Computed values

| Compound | Symmetry | System | Theory | Remark | Result |
|---|---|---|---|---|---|
| bixbyite In2O3 | - | Mo dopant on an In site, charge +2, spin 1/2, on the In site with 6 O at a mean 2.19 Å, about C2 symmetry, nucleus: Mo with 6 O at 1.87 to 2.19 Å, part of the defect and with the most spin | HSE06 hybrid DFT | not checked against measurements | quadrupole coupling eQVzz/h of ⁹⁵Mo -3.39 MHz; field-gradient asymmetry η 0.27 |
| tetragonal SrTiO3 | I4/mcm | Mo on Ti's site, charge -1, spin 3/2, about C4h symmetry, nucleus: Mo with 6 O at 2.02 Å, part of the defect and with the most spin | r2SCAN on HSE06 geometries | not checked against measurements; some of the distortion may be the host's own | quadrupole coupling eQVzz/h of ⁹⁵Mo -0.06 MHz |